crystal & system & method & remark & total electron-impact ionization cross section Q$_{ion}$(8 eV) [Å²] & total electron-impact ionization cross section Q$_{ion}$(10 eV) [Å²] & total electron-impact ionization cross section Q$_{ion}$(12 eV) [Å²] & total electron-impact ionization cross section Q$_{ion}$(15 eV) [Å²] & total electron-impact ionization cross section Q$_{ion}$(20 eV) [Å²] & total electron-impact ionization cross section Q$_{ion}$(30 eV) [Å²] \\
\hline
gaseous Mn(MeCp) & name: (methylcyclopentadienyl)manganese & binary-encounter-Bethe (BEB) theory on G0W0 levels//ωB97X-D3(BJ) & not checked against measurements & 0.265 & 1.28 & 2.33 & 4.37 & 8.25 & 13.7 \\
gaseous SnMe3(NiPr2) & name: (diisopropylamido)trimethyltin & binary-encounter-Bethe (BEB) theory on G0W0 levels//ωB97X-D3(BJ) & not checked against measurements & 0.0857 & 0.496 & 1.64 & 5.16 & 13.3 & 24.7 \\
gaseous Ru(CO)4(SMe2) & name: tetracarbonyl(dimethyl sulfide)ruthenium & binary-encounter-Bethe (BEB) theory on G0W0 levels//ωB97X-D3(BJ) & not checked against measurements & 0.0926 & 0.913 & 2.15 & 4.12 & 9.73 & 18.5 \\
gaseous PhNHMe & name: N-methylaniline & binary-encounter-Bethe (BEB) theory on G0W0 levels//ωB97X-D3(BJ) & not checked against measurements & 0.0732 & 0.695 & 1.61 & 3.64 & 7.83 & 14.0 \\